1. Ir2ScTa in #6: r2SCAN mean distance from the Sc site to its 9 nearest neighbours 2.795 Å